Relaxed structures from a DFT study of interstitial O near the interface of amorphous Al2O3 on amorphous In3GaZn2O8

They can include metastable forms and reference structures, such as a clean host or a free molecule. Learned potentials proposed many of the starting structures, and made any amorphous part.

A periodic cell (Al104Ga20In60O317Zn40, charge -1, net moment 1 μB), relaxed in HSE06:
541
Lattice="11 11 0 -11 11 0 0 0 26.1985" pbc="T T T"
O -3.472 9.438 0.226
O 7.538 9.456 0.249
O 0.319 10.046 0.183
O 0.335 21.045 0.228
In -2.762 3.519 0.408
In -2.787 14.527 0.352
O -5.504 7.153 0.624
O 5.491 7.184 0.577
In 2.576 14.719 0.644
In 2.56 3.705 0.668
Zn -4.024 11.221 0.787
Zn 6.929 11.227 0.77
Zn -7.402 11.263 0.783
Zn 3.597 11.321 0.756
O -1.762 16.176 0.92
O -1.75 5.16 1.025
Ga -5.305 16.294 1.008
In 3.442 7.469 1.11
O 1.292 7.7 1.136
In -1.63 9.059 1.067
O -5.039 14.172 1.101
O 5.996 14.187 1.126
Ga 5.718 16.268 1.092
In 3.433 18.408 1.142
In -1.616 20.083 1.09
O 1.287 18.682 1.155
O 3.831 5.212 1.402
In 0.107 5.982 1.435
O 3.842 16.184 1.445
In 0.1 16.957 1.431
O -1.849 13.23 1.637
Zn 0.031 13.364 1.578
O -1.831 2.247 1.716
Zn 0.046 2.334 1.661
O -7.75 9.61 1.79
O 3.249 9.664 1.753
Zn 1.306 9.717 1.945
O -7.741 12.977 1.909
O 3.279 13.002 1.893
Zn 1.305 20.669 2.006
O 1.025 14.926 2.238
O 1.03 3.93 2.287
O -1.54 7.476 2.404
O -5.134 11.108 2.374
O 5.872 11.117 2.394
O -1.509 18.452 2.379
O -2.169 10.489 2.534
O 0.835 11.754 2.54
O 8.877 10.463 2.611
O -10.148 11.716 2.639
Zn -2.582 16.745 2.604
O -4.442 5.681 2.749
Zn -2.523 5.714 2.73
In -5.671 13.086 2.727
In 5.37 13.094 2.745
O -4.512 16.68 2.695
O -7.144 7.158 3.22
O 3.908 7.254 3.168
Zn 4.093 5.139 3.405
Ga -0.709 11.07 3.481
Ga -8.659 12.499 3.507
Ga 2.333 12.511 3.458
Zn -2.2 13.705 3.454
Zn 4.003 16.096 3.508
Zn -2.138 2.681 3.556
O 0.555 6.486 3.624
O 0.217 9.43 3.634
In 4.222 9.456 3.605
Ga 10.317 10.99 3.619
O 0.572 17.398 3.622
In -6.823 9.358 3.655
O 0.248 20.348 3.723
O -3.883 12.931 3.929
O -1.666 15.501 3.866
O -1.568 4.473 4.042
O 7.155 12.941 3.985
Ga -0.823 7.726 4.122
In -3.797 10.664 4.109
O -6.318 14.455 4.118
O 4.799 14.495 4.073
Ga -0.788 18.639 4.112
O -4.912 8.896 4.185
O 6.112 8.954 4.169
In 7.241 10.713 4.159
In 0.631 4.412 4.324
Zn 2.303 7.088 4.315
O -7.446 11.327 4.295
O 3.533 11.355 4.293
In 0.607 15.297 4.281
Zn 2.283 18.019 4.43
In 6.366 6.926 4.52
O -0.958 1.465 4.629
In -4.607 6.869 4.595
O -1.045 12.481 4.56
O 2.655 5.248 4.83
O 1.657 13.484 4.829
O 1.75 2.553 4.905
O -2.505 18.137 4.947
O -2.488 7.14 5.004
O 2.585 16.184 5.007
O 2.878 8.716 5.228
O -8.051 8.65 5.292
Zn 1.121 9.501 5.404
O -2.217 10.149 5.532
Zn 1.164 20.339 5.529
O 8.851 10.162 5.569
In -4.769 13.876 5.572
In 6.22 13.938 5.612
O -4.289 15.999 5.594
O -4.169 5.021 5.713
O -0.209 8.11 5.903
In -2.205 15.976 5.894
O -0.143 18.884 5.94
O -4.632 11.489 6.001
O 6.307 11.506 5.996
In -2.057 4.972 6.072
Zn -6.668 11.504 6.059
Zn 4.293 11.662 6.068
In 3.056 3.883 6.25
O 5.143 7.008 6.239
O -0.176 15.528 6.162
O 0.108 4.872 6.305
O -5.78 6.987 6.375
In -1.984 12.066 6.369
In 9.142 12.064 6.483
Zn 1.213 12.598 6.495
Zn 1.134 1.558 6.553
O -6.526 13.397 6.597
O 4.411 13.562 6.611
O -2.92 2.957 6.737
O -2.959 13.97 6.686
In -2.177 8.421 6.842
In 2.75 15.317 6.833
In -2.109 19.383 6.808
O -9.948 10.639 6.89
O 0.984 10.708 6.868
Zn 0.341 6.604 7.073
In 3.872 8.317 7.108
Zn 0.183 17.284 7.093
In -7.02 8.311 7.266
Zn -5.195 16.518 7.27
Zn -5.105 5.492 7.39
O -0.457 13.27 7.37
O -0.427 2.06 7.522
O -1.804 17.358 7.543
O -1.683 6.436 7.64
O 4.277 10.347 7.599
O -6.674 10.355 7.655
O 2.115 2.794 7.774
O 1.756 7.809 7.86
O 7.186 8.749 7.934
O 2.117 13.626 7.885
O 2.001 18.989 7.947
O 4.128 4.739 8.046
In 6.44 10.757 7.979
O -3.731 8.863 8.144
In -4.552 10.819 8.054
Ga 0.915 9.513 8.241
O 1.351 16.285 8.226
O -2.571 11.653 8.33
O 4.246 15.738 8.26
Ga 1.006 20.518 8.346
O 8.388 11.515 8.375
In 4.097 13.489 8.712
In -6.971 13.567 8.708
O -0.82 9.198 8.836
In -3.195 13.841 8.813
O -0.777 20.122 8.842
O 6.024 12.698 8.907
O -4.998 12.799 8.862
In 7.836 13.771 8.85
O -4.213 15.878 8.868
O -4.136 4.799 8.97
In 0.381 3.067 9.101
In 0.461 14.394 9.075
O 4.379 8.033 9.184
Zn -2.41 16.647 9.229
Zn -2.365 5.636 9.276
O -6.397 8.147 9.403
Zn 2.038 17.707 9.44
O -1.536 3.885 9.704
O -1.569 14.916 9.701
Zn 2.251 7.543 9.807
In 6.572 8.148 9.828
O 1.847 9.7 9.821
O -9.24 9.901 9.946
In -7.119 10.114 9.917
In 3.98 10.078 9.878
In 4.803 5.256 10.011
O -0.033 12.391 9.961
In -4.377 8.328 10.122
In -1.629 11.149 10.114
In 9.333 11.056 10.143
O 3.414 12.054 10.052
O -7.654 12.157 10.065
O 6.093 10.162 10.165
O -4.956 10.416 10.24
In 4.955 16.146 10.201
O -0.189 1.442 10.427
O 1.833 3.789 10.392
Ga -0.851 8.099 10.371
O -2.495 18.23 10.405
Ga -0.808 19.051 10.398
O -2.489 7.226 10.458
Zn 1.57 11.596 10.524
O 1.871 14.723 10.538
O 0.518 6.946 10.643
Zn -9.486 11.624 10.72
O -6.333 14.325 10.687
O 0.483 17.836 10.724
O -2.96 12.702 10.836
O 4.698 14.195 10.774
Zn -4.995 12.517 10.86
Zn 6.014 12.582 10.937
O 8.008 12.649 10.862
O 3.195 6.357 11.031
O 3.212 17.255 10.98
O 5.997 6.548 11.11
O -4.95 6.476 11.287
O -1.153 9.582 11.522
Ga -7.938 13.836 11.556
Ga 3.061 13.76 11.628
O -1.15 20.524 11.552
In -1.682 2.901 11.835
In 1.425 5.337 11.846
In -1.816 14.045 11.869
In 1.47 16.3 11.949
O 3.739 9.515 12.026
In -6.59 7.557 12.144
O -7.298 9.616 12.062
Zn -3.105 6.327 12.173
Zn -3.159 17.468 12.153
In 4.475 7.472 12.301
O 2.081 12.309 12.285
O -0.123 4.003 12.448
O -8.857 12.427 12.366
O -4.77 8.668 12.536
O -0.179 15.018 12.475
O -2.963 4.477 12.637
O -3.048 15.606 12.65
O 5.375 12.192 12.719
O -5.643 12.316 12.678
O 2.95 4.182 12.827
O 6.216 8.518 12.775
Zn 5.518 10.308 12.842
Zn -5.535 10.422 12.787
O 2.951 15.082 12.915
Ga -1.096 9.007 13.294
O -0.975 12.428 13.269
Ga -1.081 19.984 13.329
O -0.932 1.418 13.353
O -2.338 7.621 13.482
O -2.301 18.598 13.535
Ga 0.886 1.48 13.649
In 2.448 9.453 13.644
Ga 0.842 12.45 13.588
O 0.601 8.402 13.739
In -8.561 9.437 13.668
O 0.611 19.378 13.778
O 0.881 5.693 14.008
O 3.391 7.523 14.015
O 3.458 18.537 13.958
O 0.896 16.655 14.065
Al -0.032 4.231 14.171
Ga 5.939 13.012 14.234
Ga -5.099 13.107 14.202
Al -0.056 15.214 14.201
Al -3.431 4.174 14.307
O -5.311 14.944 14.299
O 5.734 14.857 14.257
Al -3.473 15.252 14.321
Zn 3.847 4.529 14.383
Zn 3.93 15.489 14.395
In -3.939 8.511 14.502
O -3.284 13.45 14.455
O 7.736 13.383 14.524
In 7.13 8.505 14.631
O -9.644 10.963 14.582
O 1.345 10.964 14.561
O -4.691 10.439 14.658
O 6.368 10.453 14.718
O 0.96 2.919 14.784
O -1.575 9.972 14.812
O 0.931 13.871 14.752
Al 0.739 7.107 14.949
O 9.424 9.936 14.858
Al 0.733 18.087 14.982
O -1.528 4.48 15.094
O -1.552 15.494 15.116
In -1.847 12.106 15.187
In 9.184 12.074 15.246
O -3.703 5.68 15.36
O -3.711 16.721 15.405
O -7.94 9.367 15.725
O 3.05 9.384 15.721
Al -7.348 7.626 15.816
O 4.038 5.783 15.933
O -0.808 7.268 15.851
Al 3.623 7.64 15.861
O -5.372 7.678 15.908
O -5.745 12.591 15.916
O 4.067 16.768 15.907
O -0.791 18.259 15.908
Al -2.029 5.976 15.973
O 5.611 7.683 15.971
O 5.267 12.569 15.959
Al -2.034 16.991 16.013
O 1.905 6.888 16.224
O 1.943 17.882 16.21
O 3.011 3.544 16.317
Al -1.253 8.979 16.279
Al -9.165 10.527 16.277
Al 1.811 10.53 16.259
Al -4.859 11.07 16.268
Al 6.168 11.066 16.331
O 3.018 14.526 16.304
Al -1.236 19.97 16.337
Al -5.215 5.854 16.389
Al 5.756 5.862 16.418
Al 1.241 2.659 16.545
Al 1.23 13.645 16.514
O -2.937 8.493 16.578
O -0.592 2.069 16.721
Al 2.371 5.208 16.719
O 8.079 8.458 16.652
O -0.62 13.069 16.686
Al 2.388 16.192 16.692
O -3.182 11.428 16.759
O 7.852 11.393 16.822
O 0.274 9.727 16.93
O -8.931 12.148 16.887
O 2.053 12.142 16.884
O 0.291 20.732 16.945
Al -6.457 13.876 16.958
Al 4.548 13.87 16.969
O 0.649 15.325 17.034
O 0.648 4.337 17.066
O -5.273 15.192 17.244
O 5.739 15.188 17.233
Al -1.212 3.604 17.383
O -5.508 9.856 17.373
O 5.493 9.851 17.418
Al -1.229 14.598 17.372
Al -4.461 8.291 17.459
Al 6.525 8.278 17.511
O -2.107 5.183 17.559
O -2.11 16.185 17.589
O -2.966 13.908 17.818
O 8.051 13.902 17.828
O -4.378 6.428 17.948
O -7.138 7.752 17.856
O 3.832 7.765 17.877
O -4.395 17.417 17.987
Al -3.732 4.467 18.115
Al -3.746 15.472 18.13
O -8.409 10.265 18.215
O 2.577 10.27 18.225
Al -6.915 9.406 18.325
Al -3.093 12.246 18.319
Al 4.071 9.416 18.35
Al 7.92 12.251 18.357
O -6.793 13.038 18.45
O 2.536 16.318 18.446
O 2.532 5.327 18.472
O 4.2 13.045 18.465
Al 0.816 9.639 18.668
Al -8.457 12.146 18.712
Al 2.537 12.146 18.712
Al 0.834 20.638 18.678
O 1.43 2.594 18.799
O 1.42 13.587 18.794
Al 2.7 17.979 18.935
Al 2.686 6.986 18.966
Al 1.081 4.396 19.084
Al 1.087 15.39 19.068
O -0.797 3.519 19.185
O 1.306 8.025 19.173
O -4.2 8.568 19.222
O -4.536 11.631 19.151
O 6.464 11.639 19.167
O -0.803 14.513 19.17
O 1.318 19.017 19.157
O 6.797 8.559 19.263
O -0.866 9.117 19.273
O -1.687 11.908 19.347
O -0.854 20.118 19.275
O 9.327 11.911 19.377
O 0.028 16.779 19.443
Al -0.115 1.874 19.53
O 0.021 5.786 19.455
Al -0.125 12.871 19.523
O -10.215 11.228 19.558
O 0.763 11.224 19.559
Al -3.812 6.84 19.679
Al -3.81 17.831 19.709
O -3.521 4.774 19.867
Al -1.585 5.07 19.945
Al -0.362 7.468 19.913
O -3.528 15.769 19.883
Al -1.583 16.067 19.926
Al -0.351 18.462 19.906
O -2.102 6.839 20.031
Al -5.931 12.573 19.96
Al 5.066 12.576 19.975
O -2.094 17.836 20.027
O -6.493 9.391 20.124
O 4.505 9.395 20.143
Al -4.645 10.021 20.265
Al 6.354 10.027 20.29
Al -1.541 10.385 20.251
Al 9.467 10.378 20.264
O -7.663 11.916 20.395
O 3.333 11.914 20.402
O 3.405 17.807 20.541
O 3.404 6.812 20.565
O 1.804 4.34 20.914
O -5.093 6.426 20.861
O 5.904 6.423 20.887
O 1.813 15.333 20.892
O -3.054 10.23 21.047
O -5.116 13.865 20.968
O 5.901 13.87 20.969
O 7.952 10.239 21.059
O 0.43 1.921 21.271
Al -6.208 7.796 21.29
Al 4.799 7.802 21.309
O 0.419 12.927 21.264
Al -4.894 15.664 21.325
Al 6.117 15.673 21.319
O -5.451 11.397 21.365
O 5.551 11.406 21.381
O -8.935 9.845 21.545
O 2.048 9.85 21.544
Al -7.225 10.519 21.461
Al 3.762 10.515 21.474
Al -10.062 11.209 21.465
Al 0.922 11.213 21.466
O -1.183 4.657 21.624
O 0.118 7.455 21.627
O -1.194 15.661 21.611
Al 2.913 16.521 21.632
O 0.125 18.458 21.62
Al 2.911 5.523 21.653
O -0.623 10.43 21.734
O 10.395 10.425 21.738
O -4.873 8.822 21.945
O 6.137 8.83 21.963
Al 1.339 3.119 22.096
Al 1.341 14.124 22.08
O 4.323 4.591 22.217
O 4.333 15.6 22.197
Al -4.525 12.701 22.299
Al 6.497 12.714 22.304
Al 1.667 8.18 22.387
Al 1.673 19.171 22.391
Al 0.075 5.776 22.517
Al 0.071 16.777 22.509
O -7.412 8.262 22.592
O 3.585 8.301 22.588
Al -3.485 9.596 22.631
Al 7.527 9.608 22.647
O -2.867 13.305 22.676
O 8.154 13.322 22.7
O -3.848 4.876 22.833
O 1.846 6.326 22.808
O -3.852 15.869 22.831
O 1.847 17.314 22.792
Al -2.192 4.145 22.992
O -8.276 13.422 23.014
O 2.729 13.447 23.007
Al -2.207 15.123 22.963
O 0.601 4.059 23.347
O -7.044 10.925 23.271
O 3.95 10.947 23.276
O 0.591 15.065 23.321
O -2.078 8.895 23.448
Al -0.609 9.986 23.418
O -10.008 11.426 23.43
O 0.992 11.443 23.417
Al -0.578 21.005 23.43
O -4.017 11.084 23.545
Al -6.895 14.406 23.516
Al 4.118 14.423 23.507
O -2.057 19.919 23.455
O 6.997 11.105 23.55
O -1.254 5.893 23.739
O -5.454 13.392 23.68
O 5.561 13.408 23.678
O -1.239 16.907 23.74
O 0.702 8.822 23.852
Al -8.374 11.857 23.878
Al 2.621 11.886 23.869
O 0.718 19.818 23.864
O -6.054 6.415 24.096
O 4.96 6.463 24.054
Al -4.503 5.754 24.247
Al -6.923 7.877 24.227
Al 4.091 7.923 24.218
Al -2.474 12.523 24.239
Al -4.497 16.786 24.224
Al -5.625 10.775 24.329
Al 5.38 10.823 24.322
Al 8.547 12.538 24.262
Al -1.825 7.381 24.404
Al -1.805 18.397 24.405
O -1.206 11.314 24.538
O -1.668 3.36 24.612
O 9.813 11.325 24.567
O -1.687 14.357 24.576
O -3.512 7.113 24.843
O -5.678 9.077 24.808
O 5.332 9.123 24.805
O -3.504 18.145 24.819
Al 0.066 3.8 24.986
Al 0.049 14.823 24.957
O 2.764 8.049 25.35
Al 0.505 11.576 25.326
O -7.031 14.365 25.298
O 3.987 14.387 25.289
Al 0.519 0.568 25.369
O 2.764 19.015 25.373
O -8.665 11.566 25.549
O 2.323 11.595 25.537
O -4.432 4.615 25.591
Al 0.963 8.401 25.614
O -3.579 12.781 25.614
O 7.444 12.791 25.638
Al -5.369 13.528 25.578
Al 5.67 13.594 25.577
O -4.441 15.66 25.581
Al 0.97 19.393 25.635
O -0.794 7.769 25.768
Al -4.527 8.193 25.83
Al 6.489 8.227 25.809
O -5.852 11.727 25.81
O 5.164 11.77 25.809
O 0.417 13.292 25.822
O -0.793 18.795 25.775
O 0.444 2.284 25.881
O 1.006 4.9 25.99
O 1.011 15.903 25.966
